V4AuZnC2 (space group P-6m2), 197Au Mössbauer spectrum
functional: r²SCAN
Mössbauer quadrupole splitting of gold: -2.30 mm/s
principal component of the electric field gradient at the gold site: -21.7 ×10²¹ V/m²
EFG asymmetry (Au): 0.00